fluorinated m-HfO2(-111) slab with F coverage of 18.3 nm⁻², recoil ejection of HfF from the surface, Hf at z_top − 2.02 Å (z_top = highest atom), HfF kicked as one unit along the outward normal, bonded to the surface via 4 Hf-O and 4 Hf-F, A = 1.31 nm², T = 0 K by r2SCAN (remark: not checked against measurements) => neutral HfF removal energy at frozen geometry 20.39 eV